Computed values

| Crystal | Symmetry | System | Functional | Remark | Result | measured |
|---|---|---|---|---|---|---|
| FeSe | - | sheet | r²SCAN | doubtful | density of states within about 0.2 eV of the Fermi level 0.660 states/eV per atom | - |
| HfSiTe | #129 | - | PBE+D3(BJ) | doubtful | density of states within about 0.2 eV of the Fermi level 0.135 states/eV per atom | - |
| Cr2HfZrN4 | #10 | - | revPBE | - | density of states within about 0.2 eV of the Fermi level 0.234 states/eV per atom; spin polarisation near the Fermi level -69.51 %; largest spin moment on one atom 2.272 μB | - |
| Ag3In4Sb | #6 | +0.75% shear strain between [100] and [010] | GGA-PBE | - | density of states within about 0.2 eV of the Fermi level 0.362 states/eV per atom | - |
| HfTi3Si4 | Pmmm | +1.5% biaxial strain in the (010) plane | GGA-PBE | doubtful: the k-mesh, or the interpolation on it, may be too coarse | density of states within about 0.2 eV of the Fermi level 0.556 states/eV per atom | - |
| InNbS2Se2 | Pm | +1.5% uniaxial strain along [001] | revTPSS | doubtful | density of states within about 0.2 eV of the Fermi level 0.226 states/eV per atom | - |
| Bi2FeAlO6 | #123 | at 4.5 GPa | GGA-PBEsol | - | density of states within about 0.2 eV of the Fermi level 0.294 states/eV per atom; spin polarisation near the Fermi level -59.12 % | - |
| cubic antiperovskite Fe3ZnC | - | +1.6% biaxial strain in the (001) plane, other dimensions held | r²SCAN | - | density of states within about 0.2 eV of the Fermi level 0.801 states/eV per atom; spin polarisation near the Fermi level -61.40 %; largest spin moment on one atom 2.518 μB | - |
| Ga | I-43d | +1.6% uniaxial strain along [111] | GGA-PBEsol | - | density of states within about 0.2 eV of the Fermi level 0.403 states/eV per atom; energy relative to the unstrained cell 0.489 meV/atom; uniaxial stress, positive in tension 0.703 GPa | - |
| Cd2PdIn | #216 | - | GGA-PBEsol | - | density of states within about 0.2 eV of the Fermi level 0.247 states/eV per atom; mean Fermi velocity 11.98 10⁵ m/s | - |
| Fe4CoPd | Pm | on the lattice of Fe4CoNi | GGA-PBEsol | - | density of states within about 0.2 eV of the Fermi level 0.901 states/eV per atom; spin polarisation near the Fermi level -8.16 %; largest spin moment on one atom 2.521 μB | - |
| NdTe | #225 | - | AM05+SOC | - | density of states within about 0.2 eV of the Fermi level 4.879 states/eV per atom; mean Fermi velocity 0.485 10⁵ m/s; largest spin moment on one atom 3.443 μB | ordered moment = 1.1 μB (cubic, for Nd, 4.2 K) |
| Mg2Cd | #225 | - | LDA | - | density of states within about 0.2 eV of the Fermi level 0.464 states/eV per atom; mean Fermi velocity 9.898 10⁵ m/s | - |
| Ti4Hf2CN | #164 | on the lattice of Ti4V2CN | GGA-PBE | - | density of states within about 0.2 eV of the Fermi level 0.702 states/eV per atom | - |
| BaSrHgAs2 | #156 | - | GGA-PBEsol | doubtful | density of states within about 0.2 eV of the Fermi level 0.106 states/eV per atom | - |
| CuGaO2 | #160 | - | GGA-PBE | - | density of states within about 0.2 eV of the Fermi level 0.356 states/eV per atom; mean Fermi velocity 1.808 10⁵ m/s | - |
| TaN | P63/mmc | - | GGA-PBEsol | - | density of states within about 0.2 eV of the Fermi level 0.218 states/eV per atom; shear modulus (Hill average) 229.8 GPa; Young's modulus (Hill average) 567.7 GPa; elastic constant C11 601.2 GPa; elastic constant C12 254.9 GPa; elastic constant C13 172.8 GPa | TaN (hexagonal): Young's modulus = 590 GPa |
| Mo2NiCo | P3m1 | on the lattice of Mo2RuCo | LDA | - | density of states within about 0.2 eV of the Fermi level 1.138 states/eV per atom; mean Fermi velocity 2.806 10⁵ m/s; spin polarisation near the Fermi level -10.04 %; largest spin moment on one atom 0.867 μB | - |
| Pt2Si3 | P63/mmc | -0.8% biaxial strain in the (0001) plane | LAK | - | density of states within about 0.2 eV of the Fermi level 0.252 states/eV per atom | - |
| MoReSe4 | #187 | - | GGA-PBE | - | density of states within about 0.2 eV of the Fermi level 0.558 states/eV per atom | - |
| CsCl-type CdLa | Pm-3m | - | r²SCAN | - | density of states within about 0.2 eV of the Fermi level 1.327 states/eV per atom; mean Fermi velocity 2.990 10⁵ m/s; shear modulus (Hill average) 19.11 GPa; Young's modulus (Hill average) 50.36 GPa; elastic constant C11 57.37 GPa; elastic constant C12 40.27 GPa | - |
| Zr6FeTe2 | #189 | -1.5% biaxial strain in the (0001) plane | GGA-PBE | - | density of states within about 0.2 eV of the Fermi level 0.945 states/eV per atom; energy relative to the unstrained cell 6.769 meV/atom; mean in-plane stress, positive in tension -3.116 GPa | - |
| Ag | #229 | - | r²SCAN | - | density of states within about 0.2 eV of the Fermi level 0.271 states/eV per atom; mean Fermi velocity 14.44 10⁵ m/s | - |
| SnMoSSe3 | P3m1 | - | GGA-PBEsol | - | density of states within about 0.2 eV of the Fermi level 0.210 states/eV per atom | - |
| L21 Ni2CuSn | - | +2.4% uniaxial strain along [111] | SCAN | - | density of states within about 0.2 eV of the Fermi level 0.551 states/eV per atom; mean Fermi velocity 6.153 10⁵ m/s | - |
| V2O5 | I4/mmm | - | rev-vdW-DF2 | - | density of states within about 0.2 eV of the Fermi level 0.311 states/eV per atom | - |
| NbVN2 | #123 | - | GGA-PBEsol | - | density of states within about 0.2 eV of the Fermi level 0.727 states/eV per atom; mean Fermi velocity 4.897 10⁵ m/s | - |
| PtNi5 | #47 | - | GGA-PBE | - | density of states within about 0.2 eV of the Fermi level 1.637 states/eV per atom; spin polarisation near the Fermi level -75.34 %; largest spin moment on one atom 0.689 μB | - |
| NiSi2 | Fm-3m | - | SCAN | - | density of states within about 0.2 eV of the Fermi level 0.275 states/eV per atom; mean Fermi velocity 6.647 10⁵ m/s | - |
| cubic perovskite CaVO3 | - | - | LDA | - | density of states within about 0.2 eV of the Fermi level 0.285 states/eV per atom; largest spin moment on one atom 0.000 μB | - |
| InSbPAs | #25 | - | GGA-PBE | doubtful: it relaxed to a cell whose proportions differ from the given one's by over 8% | density of states within about 0.2 eV of the Fermi level 0.198 states/eV per atom; mean Fermi velocity 9.419 10⁵ m/s | - |
| CuCoAl | #47 | - | GGA-PBE | - | density of states within about 0.2 eV of the Fermi level 0.588 states/eV per atom; mean Fermi velocity 4.680 10⁵ m/s; shear modulus (Hill average) 60.19 GPa; Young's modulus (Hill average) 155.3 GPa; Poisson's ratio (Hill average) 0.290; longitudinal speed of sound in a polycrystal 5.934 km/s | - |